Calculated properties

When BaSrCa2Sb2O (space group I4mm) is calculated with DFT-PBEsol (remark: without LO-TO splitting), the top optical phonon is 294 cm⁻¹.